DFT results

Se4V3 (space group C2/m, no. 12), ferromagnetic by PBEsol => near-Fermi-level density of states (DOS, window half-width ≈ 0.4 eV) 0.629 states/eV per atom, DOS spin polarization near EF 15.27 %, largest on-site spin moment 1.650 Bohr magnetons
CoCu2Ni (space group P3m1, no. 156) by EAM (force field) => c44 45.16 GPa
ordered Ga0.5Al0.5P (space group P-4m2, no. 115), -1% (001) biaxial strain by revPBE => E_strained − E_unstrained 1.783 meV per atom, mean in-plane stress (negative in compression) -1.309 GPa
AsIn7P6 (space group Imm2, no. 44) by PET-OMat-S (machine-learned potential) => atomic volume 27 A^3/atom